Simulation summary

According to r2SCAN+rVV10, a Si atom (bonded to 2 H and 2 Cl) of intact adsorbed SiH2Cl2 on Ir(111), with a quarter layer of O in fcc hollows (2×2) (coverage 0.98 per nm²) (remark: at best metastable, as a reacted form is lower) has a distance from Si to its nearest bonded H neighbour of 1.47 angstrom, a max. Si-H bond distance of 1.55 angstrom, an interatomic distance between bonded Si and Cl atoms of 2.02 angstrom and a height relative to the topmost heavy atom of the surface before adsorption of 2.0 angstrom.

At the r²SCAN level, S substituting for Ti at the coincidence interface of C54 TiSi2(001) with Ta-terminated WC-type TaN(0001) (most stable site, one solute atom per 1.38 nm², matched at 7:19 surface cells, rotated by 4.2°, TaN strained by -1.2% and -1.8%, with a the shortest axis and c the longest) (remark: an idealized interface, with no sites tried inside the TaN; the host has moments that may be an artifact) shows a smallest S-Ta spacing around the S solute of 2.33 angstrom, a smallest S-Si spacing around the S solute of 2.59 angstrom, a smallest S-N spacing around the S solute of 3.21 angstrom, a Bader charge of solute S of -1.09 e and a V_Voronoi of the S solute of 17.1 Å³.

At the r²SCAN level, nitrogen at the oxygen position (N_O) in monoclinic gallium oxide (defect charge +2, O site with CN = 3, C1 point symmetry) shows a N–O bond length at the defect of 1.366 angstrom and a net μ_spin of 1 μB.

According to RPBE + transition-state theory with r2SCAN vibrations, interstitial Ta in Ta2Si (space group I4/mcm) (remark: the same calculation in r2SCAN missed its lab check on diffusion in compounds; its lowest form is Ta on Si's site plus Si interstitial) has a log10 of the defect diffusion coefficient along the c axis in cm²/s at 300 °C of -16.1.

At the ωB97X-D3(BJ) level, gaseous Si(CH2SiMe3)Cl3⁺ (doublet, cation of: trichloro(trimethylsilylmethyl)silane) shows a zero-point energy E_ZP of 3.880 eV.

At the B2GP-PLYP-D3(BJ)//ωB97X-D3(BJ) level, the gas-phase dissociative electron attachment e⁻ + ZrEtCl3 → ZrCl3⁻ + C2H5 (remark: not checked against measurements; a ground state's spin is unsure; spin-contaminated) shows an E_th (thermochemical, 0 K) of 1.55 eV.

At the LAK on r2SCAN geometries level, an O atom (bonded to 2 In and 2 Zn at 1.98 to 2.21 Å) (the higher in coupling of 2 such) in amorphous phase of In-Ga-Zn-O with 2:1:3 cation stoichiometry (quenched, defect-free, sample ID 2) (remark: such values missed their lab check; a learned potential made the glass) shows a C_Q(¹⁷O) of -1.44 MHz.

At the RPBE//rev-vdW-DF2 level, CH3C(CH2)C(CH2)CH2(ads) → CH2C(CH2)C(CH2)CH2(ads) + H(ads) on Al-terminated RuAl(100) (remark: not checked against measurements) shows a ΔE of reaction with adsorbates at infinite separation of -0.13 eV.

At the r²SCAN level, an O atom (bonded to 3 Ga; to 3 Ga and 1 Zn without the defect; 3.82 Å from the defect) at an O vacancy holding one H (charge -1; as H on metal; the missing O was bonded to 2 In and 1 Ga; nearest metals Ga at 1.9 Å, In at 2.0 Å, In at 2.2 Å, Zn at 3.3 Å and Zn at 3.4 Å) in amorphous InGaZnO4 of low density (4.75 g/cm³) (remark: such values missed their lab check; a learned potential made the glass; the structure isn't a minimum in HSE06; metals trap two of the electrons, and in HSE06 such forms are almost never as stable as charge +1) shows a C_Q(¹⁷O) of 5.51 MHz and a quadrupolar asymmetry of 0.46.

At the HSE06+rVV10 on r2SCAN+rVV10 geometries level, one Co atom on free-standing monolayer 1T-PtSe2 with one Se vacancy in the upper face (remark: the same calculation in r2SCAN+rVV10 missed its lab check) shows an adsorption energy at the most stable site, relative to the isolated atom (positive = bound) of 3.86 eV, a transition-state energy for penetration relative to the free atom of -1.96 eV, an energy relative to an adatom on the pristine sheet at its deepest site of -2.20 eV and a transition-state energy for passing through the sheet, relative to an adatom on the pristine sheet of -0.30 eV.

At the RPBE level, fcc aluminum (remark: not checked against measurements) shows a squared Drude plasma energy of 153 eV².

At the r²SCAN level, molybdenum at the boron position (Mo_B) in c-boron phosphide (charge state -1) shows a direction-independent on-site spring constant k of molybdenum of 29.7 eV/Å².

At the RPBE//r2SCAN+rVV10 level, the reaction Hf* + 2 Zn(CH3)2(g) → [2 Zn in Hf's place]* + Hf(CH3)4(g) at a top Hf atom (originally bonded to 6 O) on bare m-HfO2(-111) surface (simulation cell with a 1.31 nm² cross-section parallel to the surface) (remark: not checked against measurements) shows an energy change of the conversion reaction of 5.39 eV.

According to CCSD(T)//ωB97X-D3(BJ), the gas-phase dissociative electron attachment e⁻ + SnH3Br → SnH2Br⁻ + H (remark: not checked against measurements) has an E_th (thermochemical, 0 K) of 0.51 eV.

At the ωB97M-V//ωB97X-D3(BJ) level, the gas-phase dissociative electron attachment e⁻ + Co(EtCp)H → Co(EtCp) + H⁻ (remark: not checked against measurements) shows an E_th (thermochemical, 0 K) of 2.26 eV.

At the PBEsol on r2SCAN geometries level, vacancy-mediated migration of cobalt in rhenium (space group P63/mmc, #194) (on the Re sublattice, in a pair with one Re vacancy) (remark: not checked against measurements) shows a diffusion barrier along [001] of 2.07 eV, an upper limit on the migration energy for diffusion in all three dimensions of 2.14 eV, an energy of the highest solute–vacancy exchange transition state above the lowest-energy solute–vacancy pair of 2.14 eV and a solute–vacancy binding enthalpy at 0 K (positive when the pair is bound) of 0.09 eV.